{"formula": "FePS₃", "case": "isolated sheet", "xc": "LAK", "net magnetic moment μ [μB per atom]": 0.80}
{"formula": "TiClF", "sg": "P63/mmc", "case": "(11-20) surface, 4.0 Å film", "xc": "DFT-r2SCAN", "net magnetic moment μ [μB per atom]": 0.67}
{"formula": "perovskite CrYO₃(100) surface", "case": "film thickness 11.2 Å", "xc": "DFT-r2SCAN", "remark": "not the ground state", "net magnetic moment μ [μB per atom]": 0.60}
{"formula": "Fe3Al", "case": "(110) film, about 8 Å thick, with Li for the outermost Fe", "xc": "DFT-r2SCAN", "net magnetic moment μ [μB per atom]": 1.00}
{"formula": "Bh PtCo(11-20) surface", "case": "film thickness 9.4 Å", "xc": "DFT (LDA)", "net magnetic moment μ [μB per atom]": 1.10}
{"formula": "NdMn6Si6", "sg": "P6/mmm", "xc": "DFT (LDA)", "net magnetic moment μ [μB per atom]": 0.25}
{"formula": "dhcp Co", "sg": "P63/mmc", "case": "(0001) surface, 4.0 Å film", "xc": "DFT (LDA)", "net magnetic moment μ [μB per atom]": 1.64}
{"formula": "trigonal Zn₂EuPAs(11-20) surface", "sg": "#156", "case": "film thickness 4.1 Å", "xc": "DFT-r2SCAN", "net magnetic moment μ [μB per atom]": 1.40}
{"formula": "monoclinic cobalt zinc fluoride (Co₃ZnF₈)", "sg": "#10", "xc": "DFT-PBE", "net magnetic moment μ [μB per atom]": 0.75}
{"formula": "Hf-Co compound HfCo", "case": "(110)-oriented slab, about 9 Å thick, with gallium in place of the outermost hafnium", "xc": "DFT-PBEsol", "net magnetic moment μ [μB per atom]": 0.30}
{"formula": "Fe2PtNi", "sg": "Pmmm", "case": "(110) surface, 6.3 Å film", "xc": "DFT-PBEsol", "net magnetic moment μ [μB per atom]": 1.69}
{"formula": "monoclinic Mn-Cu compound MnCu₅(001) surface", "sg": "#10", "case": "film thickness 12.7 Å", "xc": "DFT-PBE", "net magnetic moment μ [μB per atom]": 0.62}
{"formula": "L21 AlFeCo₂(110) surface", "case": "film thickness 8.0 Å", "xc": "DFT-PBE", "net magnetic moment μ [μB per atom]": 1.18}
{"formula": "Fe2AsCl", "sg": "P4mm", "case": "sheet, 2 layers", "xc": "DFT (LDA)", "net magnetic moment μ [μB per atom]": 1.23}
{"formula": "orthorhombic manganese phosphide (MnP)", "sg": "#62", "case": "(100) surface, film thickness 5.2 Å", "xc": "DFT-PBEsol", "net magnetic moment μ [μB per atom]": 1.06}
{"formula": "B2 CoTi", "sg": "#221", "xc": "DFT-PBEsol", "net magnetic moment μ [μB per atom]": 0.38}
{"formula": "CsCl-type CoSi(110) surface", "case": "film thickness 11.7 Å", "xc": "DFT-PBEsol", "net magnetic moment μ [μB per atom]": 0.21}
{"formula": "monoclinic V₂FeMnLi₂O₈", "sg": "#12", "xc": "DFT (LDA)", "net magnetic moment μ [μB per atom]": 0.64}
{"formula": "orthorhombic niobium hafnium vanadium oxide (NbHfV₂O₈)", "sg": "#21", "xc": "DFT-PBEsol", "net magnetic moment μ [μB per atom]": 0.25}
{"formula": "orthorhombic CrB(001) surface", "case": "film thickness 7.2 Å", "xc": "DFT-PBEsol", "net magnetic moment μ [μB per atom]": 0.28}
{"formula": "MnCuCdAl", "sg": "P4mm", "case": "(110) surface, 6.0 Å film", "xc": "DFT-PBEsol", "net magnetic moment μ [μB per atom]": 0.81}
{"formula": "Fe3CoNi2", "sg": "C2/m", "case": "(010) surface, 7.2 Å film", "xc": "DFT-r2SCAN", "net magnetic moment μ [μB per atom]": 2.01}
{"formula": "tetragonal NiFe₂NO(110) surface", "sg": "#107", "case": "film thickness 7.9 Å", "xc": "DFT-PBE", "net magnetic moment μ [μB per atom]": 1.47}
{"formula": "orthorhombic Co-Fe compound CoFe(001) surface", "sg": "#74", "case": "film thickness 11.9 Å", "xc": "DFT-PBEsol", "net magnetic moment μ [μB per atom]": 2.20}